Computed values

Compound, Space group, Case, Functional, Remark, Result
Mo, Im-3m, "cleavage along a (100) plane doped with Se at Mo sites, Se coverage 2.52 atoms nm⁻² or 1 per 4 primitive 1×1 cells, no net cell charge, cleavage through a 1.58 Å interlayer gap", r2SCAN, r2SCAN probably overstates the clean faces' magnetism, "decohesion energy without relaxation at a separation of 2.2 Å beyond the equilibrium interplanar spacing 5.226 J/m2; ideal work of separation (rigid, fully separated) 6.210 J/m2"
TaN, P-6m2, "cleavage along a (10-10) plane doped with Pd at Ta sites, WC structure type, 2.95 Pd/nm² = 1 per 4 primitive 2D cells, no net cell charge, interplanar spacing at the cut 1.70 Å, terminations N and Ta on the two faces", r2SCAN, r2SCAN probably overstates the clean faces' magnetism, decohesion energy without relaxation at a separation of 0.25 Å beyond the equilibrium interplanar spacing 0.513 J/m2; decohesion energy without relaxation at a separation of 0.45 Å beyond the equilibrium interplanar spacing 1.305 J/m2; decohesion energy without relaxation at a separation of 0.5 Å beyond the equilibrium interplanar spacing 1.519 J/m2; decohesion energy without relaxation at a separation of 0.65 Å beyond the equilibrium interplanar spacing 2.154 J/m2; decohesion energy without relaxation at a separation of 0.9 Å beyond the equilibrium interplanar spacing 3.088 J/m2; decohesion energy without relaxation at a separation of 1.4 Å beyond the equilibrium interplanar spacing 4.149 J/m2